Computed values

[HSE06 ΔSCF on r2SCAN geometries] melt-quenched amorphous InGaZnO4 (quench rate 270 K/ps), O atom (neighbours Ga at 1.87 Å (which has 3 O), Zn at 2.04 Å (4 O), In at 2.18 Å (5 O), In at 2.29 Å (6 O); 3.25 Å from the defect) at an O vacancy (charge 0; the missing O was bonded to 1 In and 2 Ga; nearest metals Ga at 1.7 Å, In at 2.0 Å, Ga at 2.1 Å, Ga at 3.0 Å and Zn at 3.3 Å) (remark: not checked against measurements; a learned potential made the glass): core-level O 1s binding-energy shift (relative to its element's mean in the defect-free film) = -0.53 eV